Computed values

Task: estimate the PBEsol result for Ti2MoC2Si (space group P3m1, No. 156).
Answer: ΔE_f -0.66 eV/atom

Q: What does PET-OMAD-S (machine-learned potential) give for SrCa2Ga4 (space group Immm, No. 71) ((001) biaxial strain, ε_∥ = +3.6%, ε_⊥ = 0)?
A: The elastic strain energy is 16.77 meV/atom and the average in-plane stress (tensile positive) is 2.754 GPa.

Task: estimate the PBEsol result for Sc2NbB6 (space group P6/mmm).
Answer: average DOS within approximately ±0.2 eV of the Fermi level 0.175 states/eV per atom, arithmetic mean of the Voigt and Reuss shear moduli 241.8 GPa, E_VRH 541.0 GPa, elastic modulus C11 592.4 GPa, elastic modulus C12 50.25 GPa and elastic modulus C13 105.9 GPa

Task: estimate the LDA+SOC result for InAlBAs3 (space group P3m1).
Answer: average DOS within approximately ±0.2 eV of the Fermi level 0.045 states/eV per atom

Task: estimate the PBEsol result for Fe2Co (space group P-3m1, No. 164) (-1.5% isotropic strain within the (0001) plane).
Answer: wavenumber of the lowest-lying optical phonon at the Brillouin zone centre (negative if imaginary) 218.4 cm-1

Task: estimate the mTASK result for Ag3PO4 (space group P-3m1, No. 164) (+0.5% [11-20] uniaxial strain).
Answer: computed E_gap 1.23 eV

Task: estimate the r2SCAN result for La2Ga3C (space group Imm2, No. 44).
Answer: volume per atom 20.6 Å³ per atom

Q: What does r2SCAN give for BaCaO4 (space group C2/m)?
A: The maximum zone-centre vibrational frequency of the computational cell is 938.2 cm-1.

Q: What does PET-OMAD-S (machine-learned potential) give for Na2InYI6 (space group R3, No. 146)?
A: The arithmetic mean of the Voigt and Reuss shear moduli is 4.50 GPa, the E_VRH is 12.12 GPa, the elastic modulus C11 is 18.17 GPa, the elastic modulus C12 is 10.28 GPa, the elastic modulus C13 is 10.80 GPa and the elastic modulus C33 is 18.74 GPa.

Task: estimate the PBEsol result for RbNa2TeH (space group P4/mmm, No. 123).
Answer: elastic modulus C13 4.40 GPa, elastic modulus C33 46.69 GPa, elastic modulus C44 7.60 GPa, ν_VRH 0.246, longitudinal sound speed in the polycrystalline material 3.348 km/s and polycrystalline transverse sound velocity 1.942 km/s

Task: estimate the SG4 result for MgAuCuGa (space group F-43m, No. 216) (remark: without LO-TO splitting).
Answer: top zone-centre optical mode 269 cm-1

Q: What does r2SCAN give for Ti3Cu3SiGe2 (space group P-62m, No. 189)?
A: The average DOS within approximately ±0.2 eV of the Fermi level is 0.730 states/eV per atom.

Task: estimate the PBEsol+D3(BJ)-ATM result for ordered CdS0.25Se0.5Te0.25 (space group P-4m2, No. 115).
Answer: average electron effective mass 0.06 mₑ

Q: What does PBEsol give for Ru5Cu (space group P-6m2)?
A: The (ρλ)_ab is 4.957 10⁻¹⁶ Ω m², the c-axis resistivity–mean free path product is 10.49 10⁻¹⁶ Ω m², the ν_VRH is 0.281, the longitudinal sound speed in the polycrystalline material is 6.471 km/s, the polycrystalline transverse sound velocity is 3.570 km/s and the Debye temperature from elastic constants is 501.9 K.

Task: estimate the r2SCAN result for CaZn4Se4Te (space group Imm2, No. 44) (remark: without LO-TO splitting).
Answer: top zone-centre optical mode 278 cm-1

Q: What does HSE06 give for Hf2Sn (space group I4/mcm, No. 140)?
A: The computed E_gap is 0.00 eV.

Task: estimate the HSE06 result for Sr2IrH5 (space group I4mm, No. 107).
Answer: unit-cell edge length a 5.328 Å, lattice parameter c 7.837 Å, theoretical density 5.560 g/cm^3, average nearest-neighbor distance ⟨d_NN⟩ 1.937 Å, minimum distance from Ir to its nearest neighbors 1.680 Å and distance from iridium to the furthest atom in its first coordination sphere 1.758 Å
As measured, Sr2IrH5 (fluorite-type metal lattice, Fm-3m) has a density of 5.46 g/cm³.

Task: estimate the r2SCAN result for MgZrN2 (space group R-3m) (-2% biaxial strain in the (0001) plane).
Answer: volume per atom 11.1 Å³ per atom

Task: estimate the HSE06 result for In5P2As3 (space group Cm) (at 3 GPa).
Answer: volume per atom 26.2 Å³ per atom

Q: What does r2SCAN give for Y2AsN (space group P4/mmm) (at 2.5 GPa)?
A: The volume per atom is 19.6 Å³ per atom.

Q: What does PBEsol give for Mo6BGe2 (space group P-31m)?
A: The ΔE_f is 0.19 eV/atom.

Task: estimate the vdW-DF-C09 result for LaMoN2 (space group P4/mmm).
Answer: ΔE_f -1.49 eV/atom

Task: estimate the r2SCAN result for ordered Ba0.25Ca0.75O (space group Cmmm, No. 65).
Answer: theoretical density 4.259 g/cm^3, average nearest-neighbor distance ⟨d_NN⟩ 2.450 Å, unit-cell edge length a 7.108 Å, unit-cell parameter b 10.02 Å, lattice parameter c 3.522 Å and average distance from the O site to its 6 nearest neighbors 2.505 Å

Task: estimate the r2SCAN result for BaCuP (space group I41md).
Answer: volume per atom 23.2 Å³ per atom

Q: What does vdW-DF-cx give for LaHBrI (space group R3m, No. 160)?
A: The volume per atom is 26.7 Å³ per atom.

Q: What does r²SCAN+D3(BJ) give for CsGeSbBr6 (space group P312, No. 149)?
A: The wavenumber of the lowest-lying optical phonon at the Brillouin zone centre (negative if imaginary) is -56.25 cm-1, the average electronic part of the relative permittivity is 3.724, the n_∞ (orientational average) is 1.930 and the birefringence Δn (n_e − n_o) is -0.289.

Q: What does SCAN give for WPt2Cu (space group Pmmm, No. 47)?
A: The average DOS within approximately ±0.2 eV of the Fermi level is 0.605 states/eV per atom and the average band velocity magnitude at E_F is 5.083 10⁵ m/s.

Task: estimate the PBEsol result for Ta2Co (space group I4/mcm) (-1% biaxial strain in the (110) plane).
Answer: elastic strain energy 3.154 meV/atom and average in-plane stress (tensile positive) -3.370 GPa

Q: What does PBEsol give for Ti7TaC4 (space group R3m, No. 160)?
A: The average DOS within approximately ±0.4 eV of the Fermi level is 0.568 states/eV per atom, the arithmetic mean of the Voigt and Reuss shear moduli is 71.93 GPa, the E_VRH is 186.3 GPa, the elastic modulus C11 is 280.3 GPa, the elastic modulus C12 is 100.9 GPa and the elastic modulus C13 is 72.62 GPa.

Q: What does PBEsol+SOC give for ordered Mg0.5Cd0.25Zn0.25Se (space group Amm2, No. 38)?
A: The computed E_gap is 1.33 eV.

Q: What does HISS give for Lu2Ir3Ga (space group R-3m)?
A: The average DOS within approximately ±0.2 eV of the Fermi level is 0.400 states/eV per atom.

Task: estimate the HSE06 result for TaNb2SiC4 (space group P3m1, No. 156) (external pressure of 4.5 GPa).
Answer: wavenumber of the lowest-lying optical phonon at the Brillouin zone centre (negative if imaginary) 80.17 cm-1